According to PBEsol, the band of the torsion of OH bonded to Si (one mode per cell) at the reacting site before the step O-H* + O-Ru(EtCp)* → (O)2Ru* + EtCpH (earlier: Ru(EtCp)(dmpd) binds at O-H and loses dmpd as Hdmpd; dmpd = 2,4-dimethylpentadienyl) on a-SiO2 terminated by OH at an areal density of 4.1 nm⁻² (cell area 1.5 nm²) (remark: not checked against measurements; one small patch, and a learned potential made the glass) has an out-of-plane IR intensity per cell of 3.2 km/mol. According to rev-vdW-DF2, the band of the Si-C stretch of CH3 bonded to Si (mixed with the wag of SiH2 bonded to C and Ge; one mode per cell) at the reacting site after the step SiH3CH3(g) → SiH2CH3* + H* (at two bonded surface atoms (bare Ge and bare Ge)) on otherwise H-terminated Si(110) (cell area 1.3 nm²) (remark: not checked against measurements; the product may have lower forms) has an out-of-plane IR intensity per cell of 26 km/mol. At the PBEsol level, the band of the antisymmetric deformation of CH3 bonded to N (12 modes per cell) at the reacting site after the step N-H* + Hf(NMe2)4 → N-Hf(NMe2)3* + HNMe2 on β-Si3N4(10-10) with NH2 and NH coverages of 4.5 and 4.5 nm⁻² (cell area 1.3 nm²) (remark: not checked against measurements; the product may have lower forms; rough, from few k-points) shows an IR band intensity per simulation cell (sum over both field directions parallel to the surface) of 73 km/mol. According to PBEsol, the band of the torsion of OH bonded to Hf (mixed with the motion of the slab's own bonds; one mode per cell) at the reacting site before the step O-H* + SiCl4 → O-SiCl3* + HCl on hydroxylated monoclinic HfO2(-111), with 2.3 terminal OH and 2.3 bridging OH per nm² (1.3 nm² cell) (remark: not checked against measurements; less sure, as it couples to atoms that were held; rough, from few k-points) has an IR band intensity per simulation cell (sum over both field directions parallel to the surface) of 200 km/mol.